First-principles data

With HSE06 hybrid DFT, we obtain for a Si dangling bond (backed by three C) with B in place of the Si near the interface of nitrided SiO2 on the polar faces of 4H-SiC (0.7 Å into the 4H-SiC from interface 1, the Si face, (0001), of 4H-SiC against nitrided SiO2) (remark: one site in one model; shallow levels aren't counted) a stable charge across the gap of 4H-SiC of 0.00 e.